Simulation summary

| crystal | space group | case | functional | remark | result |
|---|---|---|---|---|---|
| monoclinic hafnium titanate | P2_1 | biaxially strained by +1.6% in the (001) plane, cell otherwise fixed | PET-OMat-S (machine-learned potential) | - | energy difference ΔE with respect to the unstrained lattice 7.788 meV atom⁻¹; mean in-plane stress (negative in compression) 6.844 GPa |
| hexagonal B6Mg2W | P6/mmm | (0001)-plane biaxial strain: +2% | GGA-PBEsol | doubtful | energy difference ΔE with respect to the unstrained lattice 13.43 meV atom⁻¹ |
| rhombohedral C8Si7Sn | R3m | (0001)-plane biaxial strain: -0.5% | PET-OMat-S+D3(BJ) (machine-learned potential) | - | energy difference ΔE with respect to the unstrained lattice 0.948 meV atom⁻¹; mean in-plane stress (negative in compression) -2.740 GPa |
| SrAgAs | P63/mmc | +2.4% uniaxial strain along [1-100] | LDA | - | energy difference ΔE with respect to the unstrained lattice 4.492 meV atom⁻¹; stress along the uniaxial loading direction (positive for tension) 2.735 GPa |
| WZ aluminium arsenide | - | [11-20] axis strained uniaxially by -2.4% | GFN1-xTB (tight binding) | - | energy difference ΔE with respect to the unstrained lattice 3.225 meV atom⁻¹; stress along the uniaxial loading direction (positive for tension) -2.047 GPa |
| CuAu-ordered AsGa2P | P-4m2 | [001] axis strained uniaxially by +0.5% | GGA-PBE | - | energy difference ΔE with respect to the unstrained lattice 0.127 meV atom⁻¹; stress along the uniaxial loading direction (positive for tension) 0.413 GPa |
| InAl3O6 | R3 | +1.2% biaxial strain in the (0001) plane | GGA-PBEsol | - | energy difference ΔE with respect to the unstrained lattice 3.852 meV atom⁻¹; mean in-plane stress (negative in compression) 5.714 GPa |
| TlGaSeTe | P-6m2 | -1.5% uniaxial strain along [1-100] | PBE+D3(BJ) | - | energy difference ΔE with respect to the unstrained lattice 0.847 meV atom⁻¹; stress along the uniaxial loading direction (positive for tension) -0.469 GPa |
| cubic perovskite strontium titanium trioxide | - | (001)-plane biaxial strain: -0.8% | GGA-PBE | - | energy difference ΔE with respect to the unstrained lattice 1.905 meV atom⁻¹; mean in-plane stress (negative in compression) -2.913 GPa |
| Hf2S8SnTi | - | freestanding sheet, in-plane εxx = εyy = +1.6% | GGA-PBEsol | - | energy difference ΔE with respect to the unstrained lattice 4.938 meV atom⁻¹; mean normal membrane stress (tension positive) 1.400 N/m |
| YSc2N3 | P-3m1 | -1% uniaxial strain along [0001] | r²SCAN | - | energy difference ΔE with respect to the unstrained lattice 1.465 meV atom⁻¹; stress along the uniaxial loading direction (positive for tension) -3.760 GPa |
| orthorhombic O8Si3Sn | Cmmm | under +2.25% shear between [010] and [001] | SevenNet-0 (machine-learned potential) | - | energy difference ΔE with respect to the unstrained lattice 1.511 meV atom⁻¹; shear stress 2.364 GPa |
| Se3TeV2 | - | freestanding sheet, in-plane εxx = εyy = +2.4% | MACE-MPA-0 (machine-learned potential) | - | energy difference ΔE with respect to the unstrained lattice 10.01 meV atom⁻¹; mean normal membrane stress (tension positive) 1.977 N/m |
| rhombohedral elemental bismuth | R-3m | [1-100] axis strained uniaxially by +3% | MACE-MPA-0 (machine-learned potential) | doubtful: it relaxed to a cell whose proportions differ from the given one's by over 8% | energy difference ΔE with respect to the unstrained lattice 1.792 meV atom⁻¹; stress along the uniaxial loading direction (positive for tension) 0.382 GPa |
| AuHO2 | - | sheet, -1.5% uniaxial strain along a shortest lattice vector | GGA-PBE | - | energy difference ΔE with respect to the unstrained lattice 2.129 meV atom⁻¹; in-plane uniaxial stress (+ tensile, − compressive) -1.261 N/m |
| trigonal AsIn6Sb5 | P3m1 | (0001)-plane biaxial strain: +3% | PBEsol+D3(BJ) | - | energy difference ΔE with respect to the unstrained lattice 16.46 meV atom⁻¹; mean in-plane stress (negative in compression) 2.575 GPa |
| orthorhombic Ge2O8SiSn | Cmmm | [100] axis strained uniaxially by -1.5% | rigid-ion Morse (force field) | - | energy difference ΔE with respect to the unstrained lattice 3.057 meV atom⁻¹; stress along the uniaxial loading direction (positive for tension) -6.809 GPa |
| monoclinic Mo2Se7TeW2 | Pm | (001)-plane biaxial strain: -2% | GFN1-xTB (tight binding) | - | energy difference ΔE with respect to the unstrained lattice 8.250 meV atom⁻¹; mean in-plane stress (negative in compression) -3.539 GPa |
| NaCl-type sodium iodide | - | (111)-plane biaxial strain: +1% | PET-OMAD-S+D3(BJ) (machine-learned potential) | - | energy difference ΔE with respect to the unstrained lattice 0.504 meV atom⁻¹; mean in-plane stress (negative in compression) 0.269 GPa |
| orthorhombic lead zirconate titanate 50/50 | Pmm2 | biaxially strained by +2.25% in the (010) plane, cell otherwise fixed | MACE-MPA-0 (machine-learned potential) | doubtful: it relaxed to a cell whose proportions differ from the given one's by over 8% | energy difference ΔE with respect to the unstrained lattice 7.478 meV atom⁻¹; mean in-plane stress (negative in compression) 3.360 GPa |
| rhombohedral yttrium monoaluminate | R32 | [0001] axis strained uniaxially by -1% | MACE-MPA-0+D3(BJ) (machine-learned potential) | - | energy difference ΔE with respect to the unstrained lattice 0.617 meV atom⁻¹; stress along the uniaxial loading direction (positive for tension) -1.703 GPa |
| trigonal CdS5SeZn5 | P3m1 | (10-10)-plane biaxial strain: -0.8% | PET-OMat-S (machine-learned potential) | - | energy difference ΔE with respect to the unstrained lattice 1.020 meV atom⁻¹; mean in-plane stress (negative in compression) -0.943 GPa |
| tetragonal In3Ru | P4_2/mnm | [110] axis strained uniaxially by +1.5% | SevenNet-l3i5 (machine-learned potential) | - | energy difference ΔE with respect to the unstrained lattice 1.394 meV atom⁻¹; stress along the uniaxial loading direction (positive for tension) 1.274 GPa |
| cubic CoCu8Ni3 | Pm-3m | (110)-plane biaxial strain: -3.6% | EAM (force field) | - | energy difference ΔE with respect to the unstrained lattice -5.331 meV atom⁻¹; mean in-plane stress (negative in compression) -1.142 GPa |